ωB97M-V//r2SCAN+rVV10 gives the reaction [C2H3O2]* + Ru(EtCp)2 → EtCp* + [C2H3O2]Ru(EtCp) (Ru(EtCp)2 = bis(ethylcyclopentadienyl)ruthenium) at a full inhibitor layer of acetic acid (bound by AcOH + OH* → C2H3O2* + H2O; 3.4 per nm²) on amorphous SiO2 with 4.1 OH per nm² (1.45 nm² cell) (remark: not checked against measurements; one patch of a glass that a learned potential made; the slab has a lower form) a reaction energy (from the separated reactants to the adsorbed products) of 2.04 eV and a reaction energy (from the separated reactants to the separated products) of 3.06 eV.
RPBE//rev-vdW-DF2 gives the CHCHCCHCH* → CHCHC* + C2H2* step on the Ni-terminated (100) facet of δ-Ni2Si, indexed with b < a < c (remark: not checked against measurements) a reaction energy (each species adsorbed separately) of 0.52 eV.